Computed values

With transition-state theory on HSE06-D3(BJ)//r²SCAN+rVV10, we obtain for pentakis(dimethylamido)tantalum adsorbed on a full inhibitor layer of acetic acid (bound by AcOH + OH* → C2H3O2* + H2O; 3.4 per nm²), less one molecule per cell, on amorphous SiO$_{2}$ with 4.1 OH/nm² (1.45 nm² cell) (remark: not checked against measurements; one patch of a glass that a learned potential made; the slab has a lower form; with estimated vibrations) an Arrhenius activation energy of molecular desorption at 250 °C of 0.78 eV, a log10 of the first-order rate constant for molecular desorption in s⁻¹ at 150 °C of 10.4 and a log10 of the first-order rate constant for molecular desorption in s⁻¹ at 250 °C of 12.2.